Computed values

Q: What does DD-r2SCAN give for O on C's site next to P on Si's site in 3C-SiC (F-43m) (in its lowest form at each charge) (remark: the pair may not be bound; not checked against measurements)?
A: The lowest principal value of the defect elastic dipole, q = +2, Fermi energy at the valence-band maximum (expansion positive) is -8.1 eV, the second-largest principal value of the elastic dipole tensor Pij at q = +2 with the Fermi level at the valence band edge (positive sign for expansion) is -8.1 eV and the largest principal value of the elastic dipole tensor in charge state +2 with the Fermi level at the VBM (positive for lattice expansion) is 13.8 eV.

Q: What does r2SCAN meta-GGA give for interstitial H in hexagonal La2O3 (P-3m1) (in its lowest form at each charge) (remark: not checked against measurements)?
A: The lowest principal value of the defect elastic dipole, q = -1, Fermi energy at the valence-band maximum (expansion positive) is 0.0 eV, the second-largest principal value of the elastic dipole tensor Pij at q = -1 with the Fermi level at the valence band edge (positive sign for expansion) is 5.4 eV and the largest principal value of the elastic dipole tensor in charge state -1 with the Fermi level at the VBM (positive for lattice expansion) is 5.4 eV.

Task: estimate the HSE06 hybrid DFT result for Zn on Hf's site in HfSiO4 (I41/amd) (in its lowest form at each charge) (remark: not checked against measurements).
Answer: lowest principal value of the defect elastic dipole, q = -2, Fermi energy at the valence-band maximum (expansion positive) 2.3 eV, second-largest principal value of the elastic dipole tensor Pij at q = -2 with the Fermi level at the valence band edge (positive sign for expansion) 2.3 eV and largest principal value of the elastic dipole tensor in charge state -2 with the Fermi level at the VBM (positive for lattice expansion) 9.9 eV

Q: What does HSE06 hybrid DFT give for a substitutional As impurity at the Al site in corundum (Al2O3) (most stable geometry for each charge state) (remark: not checked against measurements)?
A: The lowest principal value of the defect elastic dipole, q = +2, Fermi energy at the valence-band maximum (expansion positive) is -1.6 eV, the second-largest principal value of the elastic dipole tensor Pij at q = +2 with the Fermi level at the valence band edge (positive sign for expansion) is -1.6 eV and the largest principal value of the elastic dipole tensor in charge state +2 with the Fermi level at the VBM (positive for lattice expansion) is 14.7 eV.

Task: estimate the r2SCAN meta-GGA result for a vacancy of N next to interstitial H in wurtzite AlN (P63mc) (in its lowest form at each charge) (remark: not checked against measurements).
Answer: lowest principal value of the defect elastic dipole, q = -2, Fermi energy at the valence-band maximum (expansion positive) -2.6 eV, second-largest principal value of the elastic dipole tensor Pij at q = -2 with the Fermi level at the valence band edge (positive sign for expansion) 9.4 eV and largest principal value of the elastic dipole tensor in charge state -2 with the Fermi level at the VBM (positive for lattice expansion) 12.0 eV

Q: What does DFT (PBEsol) give for a C interstitial defect in m-HfO2 (at the energy minimum of the migration path) (remark: a rival form or path lies close; not checked against measurements)?
A: The lowest principal value of the defect elastic dipole, q = -2, Fermi energy at the valence-band maximum (expansion positive) is 6.7 eV, the second-largest principal value of the elastic dipole tensor Pij at q = -2 with the Fermi level at the valence band edge (positive sign for expansion) is 13.6 eV and the largest principal value of the elastic dipole tensor in charge state -2 with the Fermi level at the VBM (positive for lattice expansion) is 21.1 eV.

Task: estimate the DD-r2SCAN result for a defect pair of substitutional Ge and substitutional N in Si-I (most stable geometry for each charge state).
Answer: lowest principal value of the defect elastic dipole, q = +1, Fermi energy at the valence-band maximum (expansion positive) -14.4 eV, second-largest principal value of the elastic dipole tensor Pij at q = +1 with the Fermi level at the valence band edge (positive sign for expansion) -14.4 eV and largest principal value of the elastic dipole tensor in charge state +1 with the Fermi level at the VBM (positive for lattice expansion) -11.7 eV

Q: What does r2SCAN meta-GGA give for Si on Zr's site in monoclinic ZrO2 (P21/c) (in its lowest form at each charge) (remark: not checked against measurements)?
A: The lowest principal value of the force dipole tensor at defect charge q = 0 (positive when it dilates the crystal) is -5.3 eV, the second-largest principal component of the elastic dipole tensor for charge state 0 (positive if the defect expands the lattice) is 0.6 eV and the largest principal value of the elastic dipole tensor in charge state 0 (positive for lattice expansion) is 10.0 eV.

Q: What does HSE06 hybrid DFT give for a defect pair of a substitutional Si impurity at the Hf site and the O self-interstitial in ordered Hf0.5Zr0.5O2 (Pc, no. 7) (atomically ordered alloy, global-minimum geometry for each charge state q) (remark: not checked against measurements)?
A: The lowest principal value of the force dipole tensor at defect charge q = 0 (positive when it dilates the crystal) is -1.6 eV, the second-largest principal component of the elastic dipole tensor for charge state 0 (positive if the defect expands the lattice) is 5.2 eV and the largest principal value of the elastic dipole tensor in charge state 0 (positive for lattice expansion) is 14.2 eV.

Q: What does HSE06 hybrid DFT give for an oxygen–zinc divacancy in InGaZnO4 (P2/m, no. 10) (cation-ordered structure, lowest-energy configuration for each charge state) (remark: not checked against measurements)?
A: The lowest principal value of the defect elastic dipole, q = +2, Fermi energy at the valence-band maximum (expansion positive) is -3.7 eV, the second-largest principal value of the elastic dipole tensor Pij at q = +2 with the Fermi level at the valence band edge (positive sign for expansion) is 4.3 eV and the largest principal value of the elastic dipole tensor in charge state +2 with the Fermi level at the VBM (positive for lattice expansion) is 11.0 eV.

Q: What does DD-r2SCAN give for a substitutional Hg impurity at the Si site in beta-Si3N4 (most stable geometry for each charge state) (remark: not checked against measurements)?
A: The lowest principal value of the defect elastic dipole, q = -2, Fermi energy at the valence-band maximum (expansion positive) is 21.5 eV, the second-largest principal value of the elastic dipole tensor Pij at q = -2 with the Fermi level at the valence band edge (positive sign for expansion) is 32.7 eV and the largest principal value of the elastic dipole tensor in charge state -2 with the Fermi level at the VBM (positive for lattice expansion) is 32.8 eV.

Task: estimate the HSE06 hybrid DFT result for a N interstitial defect in cubic BAs (at the energy minimum of the migration path) (remark: a rival form or path lies close; not checked against measurements).
Answer: lowest principal value of the defect elastic dipole, q = -1, Fermi energy at the valence-band maximum (expansion positive) 0.5 eV, second-largest principal value of the elastic dipole tensor Pij at q = -1 with the Fermi level at the valence band edge (positive sign for expansion) 2.9 eV and largest principal value of the elastic dipole tensor in charge state -1 with the Fermi level at the VBM (positive for lattice expansion) 28.2 eV

Q: What does HSE06 hybrid DFT give for a substitutional Pt impurity at the Si site in alpha-quartz SiO2 (most stable geometry for each charge state) (remark: a doubtful state; the supercell may bias an open shell's anisotropy; depends on the cell's size; not checked against measurements)?
A: The lowest principal value of the defect elastic dipole, q = -1, Fermi energy at the valence-band maximum (expansion positive) is -3.1 eV, the second-largest principal value of the elastic dipole tensor Pij at q = -1 with the Fermi level at the valence band edge (positive sign for expansion) is 8.0 eV and the largest principal value of the elastic dipole tensor in charge state -1 with the Fermi level at the VBM (positive for lattice expansion) is 18.4 eV.

Q: What does r2SCAN meta-GGA give for a S interstitial defect in alpha-GaN (at the energy minimum of the migration path) (remark: a rival form or path lies close; not checked against measurements)?
A: The lowest principal value of the force dipole tensor at defect charge q = 0 (positive when it dilates the crystal) is 19.4 eV, the second-largest principal component of the elastic dipole tensor for charge state 0 (positive if the defect expands the lattice) is 23.8 eV and the largest principal value of the elastic dipole tensor in charge state 0 (positive for lattice expansion) is 32.2 eV.

Task: estimate the r2SCAN meta-GGA result for a defect pair of a substitutional B impurity at the Ga site and a H interstitial defect in zinc-blende GaAs (most stable geometry for each charge state).
Answer: lowest principal value of the force dipole tensor at defect charge q = 0 (positive when it dilates the crystal) -6.9 eV, second-largest principal component of the elastic dipole tensor for charge state 0 (positive if the defect expands the lattice) -6.9 eV and largest principal value of the elastic dipole tensor in charge state 0 (positive for lattice expansion) 4.8 eV

Q: What does HSE06 hybrid DFT give for interstitial H in C (Fd-3m) (in its lowest form at each charge)?
A: The lowest principal value of the defect elastic dipole, q = -1, Fermi energy at the valence-band maximum (expansion positive) is 2.5 eV, the second-largest principal value of the elastic dipole tensor Pij at q = -1 with the Fermi level at the valence band edge (positive sign for expansion) is 2.5 eV and the largest principal value of the elastic dipole tensor in charge state -1 with the Fermi level at the VBM (positive for lattice expansion) is 42.1 eV.